DFT results

compound	symmetry	system	method	remark	result	experiment
zircon-type hafnium silicate	-	Na_Hf, 1 out of 6	PBEsol	doubtful: the moment doesn't fit the electron count, so bands are partly filled on this k-mesh	theoretical largest gap near EF 4.703 eV; theoretical HOMO-LUMO energy gap ΔEHL 0.000 eV	undoped HfSiO4 (amorphous): band gap = 6.0 eV
TlAu3O6	C2/m, no. 12	-	rVV10	-	cell volume per atom 14.9 Å^3/atom	-
NbRuRhAl	-	(110) film, about 8 Å thick	HSE06	-	theoretical band-gap energy 0.00 eV	-
Ta3W3Mo	Cm, no. 8	Re_W (site 1 of 3), 1 out of 12	PBEsol	-	energy of substitution -0.30 eV	-
Pb4CdSe2STe2	Cm, no. 8	-	PBEsol	-	directional harmonic mean hole mass ⟨1/mh*⟩⁻¹ 0.258 m_e; excess enthalpy over a mechanical mixture of R-3m Pb4CdSe3Te2 and R-3m Pb4CdS3Te2 1.054 meV/atom	-
SnTe (tin(II) telluride)	P63/mmc, no. 194	(11-20) face, slab thickness = 10.8 Å	PBEsol	-	mean nearest-neighbour (NN) spacing 3.056 angstrom; z_max − z_min of the slab's atomic positions 8.358 angstrom; shortest nearest-neighbor distance 3.019 angstrom	-
Bi5SbSe2Te7	Cm	sheet, 1 layer	HISS	-	theoretical band-gap energy 1.32 eV	-
Ba2ZnO3	C2/c	Ca substituting for Ba (site 1 of 2), 1 in 8	HSE06	-	theoretical largest gap near EF 4.365 eV; theoretical HOMO-LUMO energy gap ΔEHL 4.365 eV	-